crystal, system, theory, remark, "packing density with the lowest energy per molecule (out of 2.5, 3 and 3.75) [molecules/nm²]"
bare Pt(111), "ordered monolayer of the phosphonic acid C10H6F17O3P (R-PO(OH)2 → RPO3* + H2, R = 1H,1H,2H,2H-perfluorodecyl)", BEEF-vdW on rev-vdW-DF2 geometries, this kind of calculation missed its lab check, 2.50